DFT results

a-Si₃N₄ with 4.3 NH₂/nm² and 4.3 NH/nm², reaction AsH3 → AsH2* + H* (with the H going to the surface's N, opening one of the surface's Si-N bonds), 1.16 nm² cell by optB88-vdW//r2SCAN+rVV10 (remark: not checked against measurements; its edge-sharing tetrahedra may be unusually reactive; one patch of a glass that a learned potential made; the slab has a lower form) → reaction energy to the adsorbed products, relative to the separated reactants -0.19 eV
wurtzite-type GaN with Sc substituting 16.7% of the cations in c-axis-oriented columns, stress-free, Ga40Sc8N48 cell, lowest unconstrained path found for polarization reversal in 48 formula units by r2SCAN+rVV10 → cell volume per cation at the saddle point 24.03 Å^3, saddle-point c/a ratio 1.613, computed E_g (at the transition state) 2.44 eV